{"formula": "monoclinic AlInPSb", "sg": "P2_1/m, no. 11", "xc": "DFT (PBEsol)", "lattice constant a [Å]": 3.669, "lattice constant b [Å]": 4.956, "lattice constant c [Å]": 9.741}
{"formula": "8H-SZn", "case": "substitutional mercury on the zinc site (Hg_Zn) (site 2 of 4), 12.5% Hg doping", "xc": "DFT (PBEsol)", "calculated widest gap near the Fermi level [eV]": 0.970, "calculated gap between filled and empty levels [eV]": 0.970, "expt.": "undoped SZn (8H, P63mc): band gap = 3.83 eV"}
{"formula": "monoclinic Ag4PdPt3Rh4", "sg": "Cm, no. 8", "xc": "hybrid DFT (HSE06)", "density of states within about 0.4 eV of the Fermi level [states/eV per atom]": 0.784, "energy of mixing from RhPtAg and PdRhAg in the P2/m structure [meV/atom]": -5.951}
{"formula": "cubic Ru4Ta3Ti", "sg": "Im-3m, no. 229", "xc": "SevenNet-0 (machine-learned potential)", "elastic Debye temperature [K]": 174.6}
{"formula": "monoclinic Au7Mn", "sg": "C2/m, no. 12", "xc": "hybrid DFT (HSE06)", "density of states within about 0.4 eV of the Fermi level [states/eV per atom]": 0.238, "spin polarisation near the Fermi level [%]": 2.06, "largest spin moment on one atom [μB]": 4.539}
{"formula": "Ir2ZnAl", "case": "(110) film, about 13 Å thick, with Co for the outermost Ir", "xc": "DFT (r2SCAN)", "net magnetic moment [μB per atom]": 0.2}
{"formula": "cubic Ir7Ti", "sg": "Fm-3m, no. 225", "case": "substitutional rhodium on the iridium site (Rh_Ir) (next to 10 Ir and 2 Ti), substitution level 1/28", "xc": "PET-OMat-S (machine-learned potential)", "substitution energy [eV]": 0.0}
{"formula": "monoclinic O2RbSb(001) surface", "sg": "C2/c, no. 15", "case": "9.3 Å thick film", "xc": "r2SCAN+D3(BJ)-ATM", "ionization potential [eV]": 4.5}
{"formula": "rhombohedral Co2CuSn4", "sg": "R-3m, no. 166", "xc": "vdW-DF3-opt1", "density of states within about 0.2 eV of the Fermi level [states/eV per atom]": 0.551}
{"formula": "tetragonal Ge2Nb3", "sg": "P4/mbm, no. 127", "xc": "mBEEF", "density of states within about 0.2 eV of the Fermi level [states/eV per atom]": 0.572}
{"formula": "rhombohedral C5Hf6", "sg": "R-3m, no. 166", "case": "substitutional titanium on the hafnium site (Ti_Hf) (site 2 of 3), substitution level 1/18", "xc": "DFT (PBEsol)", "density of states within about 0.4 eV of the Fermi level [states/eV per atom]": 0.373}
{"formula": "monoclinic F3OV", "sg": "P2_1/c, no. 14", "case": "two-dimensional structure, 1L", "xc": "DFT (LDA)", "electron affinity [eV]": 6.6}
{"formula": "Cu5Al2", "sg": "R-3m", "case": "(0001) surface, 14.3 Å film", "xc": "r2SCAN+rVV10", "density of states within about 0.2 eV of the Fermi level [states/eV per atom]": 0.355}
{"formula": "monoclinic CNbTa3", "sg": "C2/m, no. 12", "xc": "PET-OMat-S (machine-learned potential)", "shear modulus (Hill average) [GPa]": 88.71, "Young's modulus (Hill average) [GPa]": 232.4, "Poisson's ratio (Hill average)": 0.310, "longitudinal speed of sound in a polycrystal [km/s]": 4.868, "transverse speed of sound in a polycrystal [km/s]": 2.555, "elastic Debye temperature [K]": 338.8}
{"formula": "rhombohedral Cl6Na2Zr", "sg": "R-3, no. 148", "case": "two-dimensional structure, 1L", "xc": "MS-PBEl", "remark": "doubtful", "mean electron effective mass [electron masses]": 2.88}
{"formula": "LaO2", "sg": "Immm", "case": "(100) surface, 11.1 Å film", "xc": "hybrid DFT (HSE06)", "ionization potential [eV]": 4.4}
{"formula": "Nb5Cr4Al", "sg": "P4/mmm", "case": "neutral Cr vacancy (site 1 of 2), 40-atom cell, from the pure elements", "xc": "DFT (r2SCAN)", "formation energy [eV]": 1.8}
{"formula": "Ir2MgZn6", "case": "(11-20)-cut slab, ~7 Å thick ({10-10} of the parent hexagonal lattice), outermost Zn replaced by Ag", "xc": "DFT (PBEsol)", "mean distance to the nearest neighbour [Å]": 2.591, "height between the outermost atoms [Å]": 6.613, "distance from a replaced site to the nearest atom of the rest of the film [Å]": 2.605}
{"formula": "NiCu4Al5", "sg": "P4/mmm", "case": "(101) surface, 11.6 Å film", "xc": "r2SCAN+rVV10", "work function [eV]": 4.6}
{"formula": "cubic MnMoV2", "sg": "Fm-3m, no. 225", "case": "substitutional zinc on the manganese site (Zn_Mn), substitution level 1/8", "xc": "HISS", "density of states within about 0.4 eV of the Fermi level [states/eV per atom]": 0.426}
{"formula": "Au2In", "sg": "I4/mcm", "case": "(101) surface, 6.8 Å film", "xc": "hybrid DFT (HSE06)", "work function [eV]": 4.5}
{"formula": "calcite-type BO3Sc", "xc": "DFT (r2SCAN)", "static dielectric constant": 13}
{"formula": "tetragonal Fe2SnU2", "sg": "P4/mbm, no. 127", "xc": "DFT (r2SCAN)", "density of states within about 0.2 eV of the Fermi level [states/eV per atom]": 0.633}
{"formula": "tetragonal As2HfNi(100) surface", "sg": "P4/nmm, no. 129", "case": "9.5 Å thick film", "xc": "hybrid DFT (HSE06)", "density of states within about 0.2 eV of the Fermi level [states/eV per atom]": 0.368}